formula, space group, functional, formation energy [eV/atom]
BaGa₃Mg, "I-4m2, no. 119", r2SCAN, -0.45
Cl₂OOs, "Immm, no. 71", vdW-DF-cx, -1.04